Compound; Symmetry; Method; Result
LiEu3SiO4Cl3; Pmna, #53; r2SCAN meta-GGA; "5d orbital population per Eu atom (occupied states) 0.8; Eu 5d-band center vs. VBM (occupied states) -6.39 eV; 4f orbital population per Eu atom (occupied states) 7.0; Eu 4f-band center vs. VBM (occupied states) -0.16 eV; 3p orbital population per Si atom (occupied states) 0.9; Si 3p-band center vs. VBM (occupied states) -7.71 eV"
Ti8Al3; C2/m, #12; r2SCAN meta-GGA; "3d orbital population per Ti atom (occupied states) 2.9; band center ε_3d − EF of occupied Ti states -1.25 eV; 3p orbital population per Al atom (occupied states) 2.6; band center ε_3p − EF of occupied Al states -2.50 eV"
Ti4Ni2Pd3; C2/m, #12; r2SCAN meta-GGA; "3d orbital population per Ti atom (occupied states) 2.9; band center ε_3d − EF of occupied Ti states -1.97 eV; 3d orbital population per Ni atom (occupied states) 8.8; band center ε_3d − EF of occupied Ni states -2.04 eV; 4d orbital population per Pd atom (occupied states) 9.2; band center ε_4d − EF of occupied Pd states -3.90 eV"
BaCo3(CO3)4; R3, #146; r²SCAN+U; "5p orbital population per Ba atom (occupied states) 5.9; Ba 5p-band center vs. VBM (occupied states) -10.65 eV; 3d orbital population per Co atom (occupied states) 7.2; Co 3d-band center vs. VBM (occupied states) -2.55 eV; 2p orbital population per C atom (occupied states) 1.4; C 2p-band center vs. VBM (occupied states) -6.63 eV"
C19H17NO2; P-1, #2; r²SCAN+rVV10; "2p orbital population per C atom (occupied states) 2.8; C 2p-band center vs. VBM (occupied states) -4.61 eV; 1s orbital population per H atom (occupied states) 0.7; H 1s-band center vs. VBM (occupied states) -5.40 eV; 2p orbital population per O atom (occupied states) 4.6; O 2p-band center vs. VBM (occupied states) -3.64 eV"
Rb2NaTaSe4; Fddd, #70; r²SCAN+rVV10; "4p orbital population per Rb atom (occupied states) 6.0; Rb 4p-band center vs. VBM (occupied states) -10.93 eV; 5d orbital population per Ta atom (occupied states) 3.7; 4p orbital population per Se atom (occupied states) 4.8; Se 4p-band center vs. VBM (occupied states) -1.63 eV"
Mg3RuO6; R-3; r2SCAN meta-GGA; "4d orbital population per Ru atom (occupied states) 5.4; band center ε_4d − EF of occupied Ru states -4.92 eV; 2p orbital population per O atom (occupied states) 5.1; band center ε_2p − EF of occupied O states -2.77 eV"
Hf5GaSb3; P63/mcm; r2SCAN meta-GGA; "5s orbital population per Sb atom (occupied states) 1.4; band center ε_5s − EF of occupied Sb states -10.80 eV; 5p orbital population per Sb atom (occupied states) 3.4; band center ε_5p − EF of occupied Sb states -4.29 eV"
Ba3Pd2; R-3, #148; r2SCAN meta-GGA; "5p orbital population per Ba atom (occupied states) 6.0; band center ε_5p − EF of occupied Ba states -14.19 eV; 4d orbital population per Pd atom (occupied states) 9.7; band center ε_4d − EF of occupied Pd states -2.64 eV"
Pd2Pt3Al2; C2/m, #12; r2SCAN meta-GGA; "4d orbital population per Pd atom (occupied states) 9.3; band center ε_4d − EF of occupied Pd states -3.20 eV; 5d orbital population per Pt atom (occupied states) 9.1; band center ε_5d − EF of occupied Pt states -3.41 eV; 3p orbital population per Al atom (occupied states) 2.1; band center ε_3p − EF of occupied Al states -4.45 eV"
Ni6Ga2H; Fm-3m; r2SCAN meta-GGA; "1s orbital population per H atom (occupied states) 1.3; band center ε_1s − EF of occupied H states -8.09 eV"
Pd2HfTe3; P21/m, #11; r²SCAN+rVV10; "4d orbital population per Pd atom (occupied states) 9.3; band center ε_4d − EF of occupied Pd states -3.08 eV; 5d orbital population per Hf atom (occupied states) 3.0; band center ε_5d − EF of occupied Hf states -2.54 eV; 5s orbital population per Te atom (occupied states) 1.8; band center ε_5s − EF of occupied Te states -11.22 eV"